formula, symmetry, case, method, remark, result
hexagonal La3MnGaSe7, "P6_3, no. 173", at 600 K, r2SCAN+rVV10, -, lattice thermal conductivity 0.71 W/(m K); isotopically pure lattice thermal conductivity 0.71 W/(m K); lattice thermal conductivity in 100 nm grains 0.62 W/(m K); lattice thermal diffusivity 0.44 mm²/s; isochoric heat capacity 1.60 MJ/(m³ K); heat capacity weighted anharmonic linewidth percent of frequency 5.1
monoclinic CuAuF5, "C2/c, no. 15", -, r2SCAN+rVV10, -, rms displacement along one axis at 298 K (Cu) 0.123 Å; rms displacement along one axis at 298 K (Au) 0.119 Å; rms displacement along one axis at 298 K (F) 0.147 Å
defect chalcopyrite HgAl2S4, -, n-type conduction, r2SCAN with spin–orbit coupling, -, Seebeck coefficient at 600 K (doping 1e+18 per cm³) -428 μV/K; Seebeck coefficient at 600 K (doping 1e+19 per cm³) -236 μV/K; Seebeck coefficient at 600 K (doping 1e+20 per cm³) -88 μV/K
monoclinic PbC10N2H8Br2, "C2/m, no. 12", positive charge carriers (holes), HSE06 with spin–orbit coupling, -, Seebeck coefficient at 600 K (doping 1e+18 per cm³) 737 μV/K; Seebeck coefficient at 600 K (doping 1e+19 per cm³) 538 μV/K; Seebeck coefficient at 600 K (doping 1e+20 per cm³) 340 μV/K; Seebeck coefficient at 600 K (doping 1e+21 per cm³) 137 μV/K
La2AlN3, C2/c, -, r2SCAN, -, highest phonon frequency 888 cm-1; highest longitudinal phonon frequency at gamma 888 cm-1; mean phonon frequency 326 cm-1; Debye temperature of the mean phonon frequency 626 K; widest phonon gap 117 cm-1; zero point energy 60.7 meV/atom
SrAgScS3, P21/m, holes, r2SCAN with spin–orbit coupling, "The undoped crystal's own electrons and holes change the coefficient by 10 μV/K or more up to 10¹⁸ per cm³ at 900 K, and the second set's often at heavier doping and lower temperature too. Those values hang on the gap, and on giving electrons and holes the same relaxation time. r2SCAN usually makes a gap too narrow. HSE06 gives these bands a gap of 1.61 eV", Seebeck coefficient at 900 K (doping 1e+18 per cm³) 522 μV/K; Seebeck coefficient at 900 K (doping 1e+19 per cm³) 459 μV/K; Seebeck coefficient at 900 K (doping 1e+20 per cm³) 264 μV/K; Seebeck coefficient at 900 K (doping 1e+21 per cm³) 79 μV/K
monoclinic MgZn2(AsO4)2, "P2_1/c, no. 14", -, r2SCAN, -, highest phonon frequency 931 cm-1; highest longitudinal phonon frequency at gamma 931 cm-1; mean phonon frequency 391 cm-1; Debye temperature of the mean phonon frequency 751 K; widest phonon gap 207 cm-1; zero point energy 72.8 meV/atom
tetragonal ZnIn2GeN4, "I-42m, no. 121", at 300 K, r2SCAN, -, lattice thermal conductivity 39 W/(m K); isotopically pure lattice thermal conductivity 40 W/(m K); lattice thermal conductivity in 100 nm grains 14 W/(m K); lattice thermal diffusivity 17 mm²/s; isochoric heat capacity 2.32 MJ/(m³ K); heat capacity weighted anharmonic linewidth percent of frequency 0.76